[r²SCAN] ZnCd2MgSe4 (space group Amm2) (remark: without LO-TO splitting): highest Γ-point phonon frequency = 293 cm-1